First-principles data

Within r2SCAN meta-GGA, N3ScZr2(10-11) (P63mc, #186) is found to have a surface energy of 2.1 J/m².
A nitrogen atom occupying an oxygen lattice site in Cu2O11Pa4 (C2/c, #15) was studied in r2SCAN, against HSE06's band edges, where its defect's donor level, below the conduction-band bottom equals 2.90 eV, its dopant acceptor level above the valence-band top equals 1.09 eV and its defect's deepest level, from the nearer band edge equals 1.09 eV.